With r2SCAN meta-GGA, we obtain for α-silver metavanadate a crystallographic density D_x of 4.76 g/cm³, an energy relative to the most stable decomposition products of 6 meV per atom and an energy of cohesion of 5.05 eV/atom. When AgVO3 (orthorhombic) is measured, the density is 5200 kg/m³.

Calculations on TiGa2 (I41/amd) with GGA-PBEsol yield a calculated band gap of 0.0 eV.